DFT results

Compound	Case	Functional	Remark	Energy relative to the wurtzite film [meV per formula unit]
Ca-Hf co-doped h-BN-like AlN (16.7% Ca, 16.7% Hf of cation sites), constrained to be planar	clamped to the wurtzite phase's (0001) plane at -1% biaxial strain, one quasi-random Al32Ca8Hf8N48 cell	r2SCAN	not checked against measurements	380.8